3C-silicon carbide, Fe_C defect, charge state +1, 1 unpaired electron, off-center Fe, resembling a vacancy-interstitial pair, phonon-carrier scattering neglected, defect concentration 1×10²⁰ cm⁻³, 300 K, RTA by r2SCAN + T-matrix and Boltzmann transport (remark: this method missed its lab check on dopants that give free carriers; the defect's scattering is probably a little low; leaves out scattering by the defect's spin or reorientation; may not be converged in the phonon mesh) -> frequency below which phonons contribute 50% of κL 1.9 THz, MFP below which phonons contribute 50% of the lattice thermal conductivity 3800 nm
wurtzite GaN in P63mc, Hf on Ga's site, charge +1, no free-carrier scattering, 1e20 defects/cm³, 300 K, relaxation-time approximation by HSE06 (partly with r2SCAN force constants) + T-matrix and Boltzmann transport (remark: the same calculation in r2SCAN missed its lab check on dopants that give free carriers; the defect's scattering is probably a little low; from a small supercell, whose images affect the defect strongly) -> frequency below which phonons contribute 50% of κL 2.1 THz, MFP below which phonons contribute 50% of the lattice thermal conductivity 420 nm
alpha-Al2O3 in R-3c, Fe on Al's site, neutral, 5 unpaired electrons, 1e20 defects/cm³, 300 K, relaxation-time approximation by PBEsol (partly with r2SCAN force constants) + T-matrix and Boltzmann transport (remark: the same calculation in r2SCAN missed its lab check; leaves out scattering by the defect's spin or reorientation) -> frequency below which phonons contribute 50% of κL 4.3 THz, MFP below which phonons contribute 50% of the lattice thermal conductivity 49 nm
ZnInGaO₄ (indium gallium zinc oxide) in R3m, No. 160, B_In defect, RTA solution at 300 K, ordered approximant, uncharged defects at 1 x 10^20/cm3, boron relaxed out of the substitutional site, much like a close vacancy–interstitial pair by r2SCAN + T-matrix and Boltzmann transport (remark: this method missed its lab check; the real, disordered material conducts heat much less well) -> frequency below which phonons contribute 50% of κL 1.3 THz, MFP below which phonons contribute 50% of the lattice thermal conductivity 230 nm